ScVGe2Si2 (Amm2) / MACE-MPA-0 (machine-learned potential) / incompressibility 101 GPa